Simulation summary

dissociative attachment process e + GeF2Cl → Cl⁻ + GeF2 in the gas phase / B2GP-PLYP-D3(BJ)//ωB97X-D3(BJ) (remark: not checked against measurements) / reaction threshold energy from thermochemistry at 0 K: -1.91 eV
gaseous SnF4(OH2), name: aquatetrafluorotin / binary-encounter-Bethe (BEB) theory on Hartree-Fock orbitals with an ωB97M-V threshold (remark: not checked against measurements; its ionization threshold is unsure) / electron-impact TICS at 15 eV: 0.0309 Å² / electron-impact TICS at 20 eV: 0.756 Å² / electron-impact TICS at 30 eV: 3.41 Å² / electron-impact TICS at 50 eV: 6.40 Å² / electron-impact TICS at 70 eV: 7.73 Å² / electron-impact TICS at 100 eV: 8.38 Å²
α-cristobalite SiO2(101) slab terminated by 4.9 single Si–OH groups per nm² of surface, etch step (*O)HfF3 + HCl(g) → *OH + HfClF3(g) (HCl breaking the last Hf-O back bond; once the site has reacted with 2 HF; Hf in place of the reacting Si atom; the site also has a dative bond to *OH), periodic slab with a lateral area of 1.63 nm² / r²SCAN+rVV10 (remark: the reference surface relaxed to a lower form) / change in zero-point energy upon adsorption, before reaction: 0.08 eV / zero-point correction ΔE_ZPE to the energy of reaction from isolated reactants to isolated products: 0.09 eV
WF6 on C(100)-(2×1):H with one H per dimer carbon, not dissociated, surface concentration 0.99E14 cm-2 / RPBE-D3//r²SCAN+rVV10 (remark: not checked against measurements; the gap nearly closes, so it's sensitive to the cell and method) / adsorbate binding energy E_b (more negative = stronger binding): -0.32 eV
attack of HF(aq) that breaks the Si–N bond of Si(NH2)F2-NHSiH3 (a cluster representing silicon nitride), 3 additional explicit H₂O, etchant at 1 mol L⁻¹, alternative pathway (associative) rather than the lowest found / ωB97M-V/C-PCM//B3LYP-D4 (remark: this method missed its lab check; ωB97M-V's Si-N barriers are far below those from measured etch rates) / ΔG‡(25 °C, largest rise from reactants or any earlier minimum): 41.6 kJ/mol
interstitial C near the interface of SiO2 on 4H-SiC(1-100), 5.7 Å into the amorphous SiO2 from interface 1, bonded to 1 O + 1 Si at charge +2, bonded to 1 O + 2 Si at charge -2 / TASK (remark: one site in one model; a metastable level in HSE06; includes a wider rearrangement of the stack; the same calculation in HSE06 missed its lab check) / E(+2/+1) − E_V in terms of the 4H-SiC valence band edge: 0.17 eV / E(+1/0) − E_V in terms of the 4H-SiC valence band edge: 0.38 eV
the gas-phase dissociative ionization e⁻ + GeH2FCl → GeH2Cl⁺ + F + 2 e⁻ / ωB97M-V//ωB97X-D3(BJ) (remark: not checked against measurements) / reaction threshold energy from thermochemistry at 0 K: 13.29 eV
layered hexagonal phase of GaN with a scandium cation fraction of 41.7%, constrained to stay flat, epitaxial constraint: wurtzite-phase (0001), biaxial strain +2%, single quasirandom configuration, Ga28Sc20N48 / GGA-PBEsol (remark: not checked against measurements) / lattice constant a: 3.398 Å / unit-cell parameter c: 4.641 Å
x = 1.5 composition of a-SiOₓ modeled by Si44O66, reaction Si-O + H2O → Si-OH + H-O of one molecule with one Si-O bond, for one representative 1.63 Å Si–O bond, attacked Si coordinated by 4 O, leaving O by 2 Si, Si–O–Si angle 156° / r²SCAN+rVV10 (remark: not checked against measurements; the glass is a bond-switching model) / insertion energy of the intact molecule from the gas phase to a site beside the bond in the empty glass: -0.47 eV
silicon dangling bond back-bonded to three carbon atoms near the interface of Al2O3 with the (0001) face of 4H-SiC, 0.9 Å into the 4H-SiC from interface 1, the Si face, (0001), of 4H-SiC against Al2O3, total charge +1, reaction: Si-H + H on an anion → bare Si + H2 / HISS (remark: one path at one site in one model; the H2 is bound to the site; a doubtful saddle; no saddle lies above both ends; the same calculation in HSE06 missed its lab check) / energy of the transition state relative to the neutral dangling bond alone, H2 in the gas and a hole at the valence edge of 4H-SiC: -1.83 eV
the reaction NO* → N* + O* on Ru(10-15) / optB88-vdW//rev-vdW-DF2 (remark: not checked against measurements) / ΔE_r (each adsorbed species calculated separately): -2.12 eV
amorphous oxide of Ga and Zn in the atomic ratio 1:5, O atom (bonded to 1 Ga and 2 Zn; 1.76 Å from the defect) at interstitial H (charge +1; as a hydroxyl; nearest metals Zn at 2.3 Å, Zn at 2.4 Å, Zn at 2.5 Å, Zn at 2.7 Å and Zn at 3.0 Å) / r²SCAN (remark: not checked against measurements; a learned potential made the glass; without the cell's charged background, about 0.2 eV higher per unit of positive charge; with the core hole its sign may differ) / initial-state chemical shift of the O 1s binding energy from its mean in the defect-free film: 0.23 eV / initial-state oxygen 1s core-electron binding energy minus that of the same atom without the defect: 0.39 eV
4H-SiC, B_C-O_i pair, 4H polytype, charge -1, on the C site with 4 Si at 1.89 Å, atom: B with 1 O at 1.43 Å and 3 Si at 1.89 to 1.90 Å, part of the defect / HSE06 ΔSCF on r²SCAN geometries (remark: such values missed their lab check, which had only other elements) / B 1s XPS chemical shift vs. B on the Si site (q = -1): -3.16 eV
In-Ga-Zn oxide (amorphous, 2:3:1 metal atomic ratio), In atom (neighbours O at 2.08, 2.20, 2.25, 2.32, 2.33 and 2.34 Å; nearest metal Ga at 3.04 Å; 4.57 Å from the defect) at an O vacancy (charge +1; the missing O was bonded to 2 In and 2 Ga; nearest metals Ga at 1.9 Å, In at 2.3 Å, Ga at 2.5 Å, In at 2.8 Å and In at 3.6 Å) / HSE06 on r²SCAN geometries (remark: a learned potential made the glass; it may ionize in a larger cell; this form is never the stable one in HSE06) / s-orbital spin population in the atom's PAW sphere: 0.002 electrons / p-electron spin moment of the atom within its PAW sphere: 0.001 electrons / d component of the site-projected spin magnetisation (PAW sphere): 0.000 electrons
gas-phase dissociation Hf(MeCp)Me(OMe)⁺ → Hf(MeCp)Me + OCH3⁺ (rearranged) / ωB97M-V//ωB97X-D3(BJ) (remark: not checked against measurements; spin-contaminated) / reaction energy for dissociation at 0 K: 6.65 eV
wurtzite AlN in P63mc, H_i center, charge state +1, free-carrier scattering neglected, defect concentration 1 × 10²⁰ cm⁻³, directionally averaged / HSE06 (partly with r²SCAN force constants) + T-matrix and Boltzmann transport (remark: the same calculation in r2SCAN missed its lab check on dopants that give free carriers; the defect's scattering is probably a little low; rough, as an atom is too loosely held to be harmonic) / lattice thermal conductivity κ_L at 200 K: 196 W m-1 K-1 / lattice thermal conductivity κ_L at 400 K: 105 W m-1 K-1 / lattice thermal conductivity κ_L at 600 K: 75.2 W m-1 K-1